compound & symmetry & system & functional & remark & result \\
\hline
4H-SiC & P63mc & vacancy of Si next to interstitial H & HSE06 & v_Si–H_i can rearrange into a lower defect & transition level above valence band (0/-1) 1.44 eV; transition level below conduction band (0/-1) 1.70 eV; transition level above valence band (-1/-2) 2.24 eV; transition level below conduction band (-1/-2) 0.90 eV; transition level above valence band (-2/-3) 2.61 eV; transition level below conduction band (-2/-3) 0.53 eV \\
Mg$_5$CdO$_6$ & C2/m & (111) surface, Mg$_2$O termination above O & r2SCAN & - & outer atoms move out from slab middle (Mg) -0.14 Å; outer atoms move out from slab middle (O) 0.02 Å \\
Ca$_5$Cu$_6$O$_{12}$ & P2/c & (010) surface, 3 Ca (out of 5 Ca) termination above 4 O, Cu$_6$O$_4$, 4 O, 5 Ca, 2 O and 2 O and, on the other side, 2 Ca (out of 5 Ca) termination above 2 O and 2 O & r2SCAN & The ionisation energy lies outside the usual range, so it may be wrong & mean surface energy 1.17 J/m²; mean tensile surface stress averaged over directions -0.1 N/m \\
zincblende Si$_{0.5}$Ge$_{0.5}$ & F$\bar{4}$3m & P$_\text{Si}$-V$_\text{Si}$ complex, alloy in an ordered configuration & r2SCAN & P_Si–v_Si(-1) can rearrange into a lower defect; P_Si–v_Si can rearrange into a lower defect; P_Si(+1) can rearrange into a lower defect & binding energy (positive if they attract) (P_Si(+1) + v_Si(-2) → P_Si–v_Si(-1)) 0.76 eV \\
monoclinic ZrO$_2$ & - & Sr$_\text{Zr}$-Sr$_\text{Zr}$ complex & HSE06 & - & net spin moment (charge -4) 0 μB \\
CaMg$_3$GeN$_4$ & Cm & point defect La$_\text{Ca}$, equilibrated with the crystal's decomposition phases & r2SCAN with HSE06 band edges & - & formation energy with Fermi level in mid gap -0.12 eV \\
InAlTe$_3$ & Cc & point defect Mg$_\text{In}$, growth conditions giving the lowest defect formation energy & r2SCAN+rVV10 with HSE06 band edges & - & formation energy with Fermi level at valence band top (charge 0) 0.98 eV; formation energy with Fermi level at valence band top (charge -1) 1.04 eV \\
Ag$_3$TaS$_4$ & P$\bar{4}$3m & point defect Ti$_\text{Ta}$ & r2SCAN+rVV10 with HSE06 band edges & further charges may be stable & transition level above valence band (0/-1) 0.40 eV; transition level below conduction band (0/-1) 2.38 eV \\
ordered BeGeAs$_{1.5}$P$_{0.5}$ & C2 & point defect O$_\text{P}$ & r2SCAN with HSE06 band edges & - & zero phonon line (electron capture at charge 0) 0.67 eV; relaxation energy (electron capture at charge 0) 0.41 eV; mean phonon energy (electron capture at charge 0) 27 meV; classical barrier to nonradiative capture (electron capture at charge 0) 0.04 eV \\
MgAs$_4$ & P4$_1$2$_1$2 & point defect N$_\text{As}$, 8b site (0.02, 0.9, 0.13), under growth conditions most favorable to the defect & r2SCAN with HSE06 band edges & - & formation energy with Fermi level in mid gap 2.08 eV \\
MnCoAl$_2$ & P4/mmm & (110) surface, a half-occupied layer of MnCo termination above 2 Al & r2SCAN & - & tensile surface stress averaged over directions 1.4 N/m \\
Li$_3$Ba$_2$NbN$_4$ & C2/c & (001) surface, Li termination above BaN, from the bulk band edges & r2SCAN & - & electron affinity 0.24 eV \\
ordered CdSn$_{0.5}$Ge$_{0.5}$P$_2$ & I$\bar{4}$ & (001) surface, a half-occupied layer of P termination above CdSn, from the bulk band edges & HSE06 & - & ionization energy 5.60 eV \\
InGaSeS2 & Cmc21 & - & r2SCAN+rVV10 & - & layer thickness between outermost nuclei 7.38 Å; layer spacing in the crystal 9.76 Å; shortest contact between layers 3.83 Å \\
SrHf$_{0.25}$Sn$_{0.75}$O$_3$ & I4/mcm & chemically disordered alloy & r2SCAN & The cell didn't keep the structure that is given, since the atoms of one kind of site moved 0.32 Å together, so its values are those of a distorted form & volume 13.4 Å³ per atom \\
ordered GeSe$_{0.75}$S$_{0.25}$ & Pmn2$_1$ & (110) surface, Se termination above Ge & r2SCAN & - & outer atoms move out from slab middle (Se) -0.01 Å \\